Si: silicon with 1 Al added and 3 Si removed, in charge state +1, structure bc3058; PBEsol; energy relative to the starting structure 0.55 eV